DFT results

According to rev-vdW-DF2, Si₂H₆(ads) on clean Pd(111) (coverage 0.95 per nm², reacted: split into 2 × SiH (on Pd) and 4 × H (on Pd), 4 Si-H and 1 Si-Si bonds opened) has a shortest bond from adsorbate Si to surface Pd of 2.24 Å.